Simulation summary

At the r2SCAN with HSE06 band edges level, N on O's site in Ca2MgWO6 (P21/c) (site 4e at 0.26 0.72 0.45) (remark: further charges may be stable) shows a FWHM at room temperature of the luminescence from electron capture by a centre of charge 0 of 0.75 eV.